First-principles data

monoclinic Ag3V4S8 in Cm / r2SCAN / mean Bader charge (Ag) 0.45 e / mean Bader charge (V) 1.53 e / mean Bader charge (S) -0.93 e
tetragonal TiTa2Mn3 in P4/mmm / r2SCAN / mean Bader charge (Ti) 1.23 e / mean Bader charge (Ta) 0.67 e / mean Bader charge (Mn) -0.86 e
monoclinic CrIrO4 in P2/c / r2SCAN+U / mean Bader charge (Cr) 1.97 e / mean Bader charge (Ir) 1.99 e / mean Bader charge (O) -0.99 e
monoclinic In2Ga2Sn in C2/m / r2SCAN / mean Bader charge (In) 0.21 e / mean Bader charge (Ga) -0.11 e / mean Bader charge (Sn) -0.21 e
tetragonal RaMgSi in P4/nmm / r2SCAN / mean Bader charge (Ra) 1.15 e / mean Bader charge (Mg) 1.48 e / mean Bader charge (Si) -2.63 e
Cs3Rb2InBr6 in C2/m / r2SCAN+rVV10 / mean Bader charge (Cs) 0.83 e / mean Bader charge (Rb) 0.84 e / mean Bader charge (In) 0.72 e / mean Bader charge (Br) -0.81 e
antiperovskite Ca3PbO / r2SCAN / mean Bader charge (Ca) 1.36 e / mean Bader charge (Pb) -2.52 e / mean Bader charge (O) -1.57 e
tetragonal Pd4PtZn5 in P4/mmm / r2SCAN / mean Bader charge (Pd) -0.47 e / mean Bader charge (Pt) -0.69 e / mean Bader charge (Zn) 0.51 e
orthorhombic Na2UO2(BO3) in Cmcm / r2SCAN+U / mean Bader charge (Na) 0.89 e / mean Bader charge (U) 2.84 e / mean Bader charge (B) 2.41 e / mean Bader charge (O) -1.41 e
orthorhombic CaY5Rh6 in Immm / r2SCAN / mean Bader charge (Ca) 1.28 e / mean Bader charge (Y) 1.61 e / mean Bader charge (Rh) -1.55 e
tetragonal Hf4IrSi in P4/mcc / r2SCAN / mean Bader charge (Hf) 1.00 e / mean Bader charge (Ir) -2.22 e / mean Bader charge (Si) -1.79 e
rhombohedral MgFe2SnO6 in R3 / r2SCAN+U / mean Bader charge (Mg) 1.76 e / mean Bader charge (Fe) 1.91 e / mean Bader charge (Sn) 2.54 e / mean Bader charge (O) -1.35 e
tetragonal Ni2PtGe in I4/mcm / r2SCAN / mean Bader charge (Ni) 0.12 e / mean Bader charge (Pt) -0.75 e / mean Bader charge (Ge) 0.51 e
Rb3GdP2S8 in P21 / r2SCAN+rVV10 / mean Bader charge (Rb) 0.84 e / mean Bader charge (Gd) 1.95 e / mean Bader charge (P) 1.64 e / mean Bader charge (S) -0.97 e
Fe3Zn4 in P63/m / r2SCAN / mean Bader charge (Fe) 0.07 e / mean Bader charge (Zn) -0.05 e
tetragonal Ca8MgN4 in I4/m / r2SCAN / mean Bader charge (Ca) 1.31 e / mean Bader charge (Mg) -1.83 e / mean Bader charge (N) -2.10 e
orthorhombic Co5Pt6Cu in Cmmm / r2SCAN / mean Bader charge (Co) 0.60 e / mean Bader charge (Pt) -0.55 e / mean Bader charge (Cu) 0.35 e
orthorhombic AuScSnS3 in Pnma / r2SCAN / mean Bader charge (Au) -0.01 e / mean Bader charge (Sc) 1.88 e / mean Bader charge (Sn) 1.16 e / mean Bader charge (S) -1.01 e
orthorhombic Ti2NbSi6 in C222 / r2SCAN / mean Bader charge (Ti) 1.28 e / mean Bader charge (Nb) 0.87 e / mean Bader charge (Si) -0.57 e
monoclinic ScBr4 in C2/m / r2SCAN+rVV10 / mean Bader charge (Sc) 1.92 e / mean Bader charge (Br) -0.48 e
monoclinic CaHf(PO4)2 in C2/m / r2SCAN / mean Bader charge (Ca) 1.70 e / mean Bader charge (Hf) 2.83 e / mean Bader charge (P) 3.89 e / mean Bader charge (O) -1.54 e
C10H20I2Si2 in P-1 / r2SCAN+rVV10 / mean Bader charge (Si) 2.93 e / mean Bader charge (C) -0.66 e / mean Bader charge (H) 0.03 e / mean Bader charge (I) 0.07 e
Mg2Pt8As in P4/mmm / r2SCAN / mean Bader charge (Mg) 1.67 e / mean Bader charge (Pt) -0.47 e / mean Bader charge (As) 0.41 e
BH3Se in Pmc21 / r2SCAN+rVV10 / mean Bader charge (B) 1.62 e / mean Bader charge (H) -0.44 e / mean Bader charge (Se) -0.30 e